Calculated properties

Within rev-vdW-DF2, CH3NCCH2 adsorbed on Al-terminated RuAl(100) is found to have a shortest interfacial C–Al bond, adsorbate C to surface Al of 2.05 Å, a shortest interfacial N–Al bond, adsorbate N to surface Al of 1.97 Å, a maximum C-H bond length within the adsorbate of 1.11 Å, a carbon–carbon bond length in the adsorbate of 1.43 Å and a maximum C-N bond length within the adsorbate of 1.46 Å.